First-principles data

crystal & space group & case & expt. & method & remark & electron affinity χ [eV] \\
\hline
ordered ZnS$_{0.75}$Se$_{0.25}$(11$\bar{2}$0) surface & P3m1, trigonal & 9.6 Å thick film & - & DFT (PBEsol) & - & 3.64 \\
ordered GaP$_{0.4}$As$_{0.6}$(100) surface & Imm2, orthorhombic & 5.9 Å thick film & - & DFT (PBEsol) & - & 4.95 \\
chromium(III) tantalate(010) surface & Cmmm, orthorhombic & 6.6 Å thick film & - & DFT (PBEsol) & - & 4.50 \\
Cd3SeTe2 & Imm2 & (010) surface, 6.7 Å film & - & HSE06@PBE & - & 3.70 \\
2H-zinc monoselenide(10$\bar{1}$0) surface & - & 3.5 Å thick film & ZnSe (cubic, F-43m): electron affinity 4.09 eV & HSE06+D3(BJ) & - & 3.11 \\
GaN & - & (10-10) film, about 14 Å thick & - & DFT (PBE) & - & 3.98 \\
MgCd3Se2Te2 & P3m1 & (11-20) surface, 11.3 Å film & - & DFT (PBE) & - & 4.04 \\
ordered GaTe$_{0.5}$Se$_{0.5}$ & R3m, rhombohedral & two-dimensional (2D) nanosheet, 1 layer thick & - & r2SCAN+D3(BJ) & doubtful & 3.65 \\